Simulation summary

Cr2 Mo1 (Fd-3m), point defect Co_{Cr}, 1-in-16 replacement
functional: r²SCAN
lattice parameter a: 6.743 Å
average distance from the impurity site to the 6 nearest atoms: 2.414 Å
ΔV/V (per-atom volumes): -0.633 %

Ni5 O8 (R-3m), point defect Cl_{O} (3-fold site), 1-in-16 replacement
functional: GGA-PBEsol
remark: doubtful
lattice parameter a: 5.695 Å
c-axis lattice parameter: 14.07 Å
average distance from the impurity site to the 3 nearest atoms: 2.287 Å
ΔV/V (per-atom volumes): 1.996 %

Ta3V3Rh2 (R32)
functional: r²SCAN
lattice parameter a: 6.997 Å
c-axis lattice parameter: 8.613 Å

Au1 Ba1 Co1 P1 (P4/nmm)
functional: GGA-PBEsol
lattice parameter a: 3.806 Å
c-axis lattice parameter: 11.39 Å
crystallographic density D_x: 8.541 g/cm³
⟨d_NN⟩: 2.585 Å
minimum nearest-neighbour distance: 2.211 Å

Cr3 Si1 (Pm-3n)
functional: r²SCAN
lattice parameter a: 4.480 Å
crystallographic density D_x: 6.799 g/cm³
⟨d_NN⟩: 2.306 Å
mean separation ⟨d⟩ between silicon and its 12 closest neighbors: 2.504 Å
measured: a = 4.555 Å (A15), density 6.52 g/cm³ (A15, pycnometric)

C3 N2 Zr5 (C2/m), point defect Nb_{Zr} (site 3 of 3), 1-in-15 replacement
functional: r²SCAN
lattice parameter a: 5.695 Å
lattice constant b: 3.288 Å
c-axis lattice parameter: 13.56 Å
average distance from the impurity site to the 6 nearest atoms: 2.284 Å
ΔV/V (per-atom volumes): -0.906 %

O1 Zn1 (F-43m), point defect H_{O}, H doping level: 25%
functional: r²SCAN
lattice parameter a: 4.551 Å
average distance from the impurity site to the 4 nearest atoms: 1.942 Å
ΔV/V (per-atom volumes): -0.845 %

Ga1 In3 S2 Se2 (P3m1), point defect Al_{In} (site 4 of 6), 1-in-18 replacement
functional: r²SCAN+D3(BJ)
lattice parameter a: 3.860 Å
c-axis lattice parameter: 32.86 Å
average distance from the impurity site to the 4 nearest atoms: 2.398 Å
ΔV/V (per-atom volumes): -0.807 %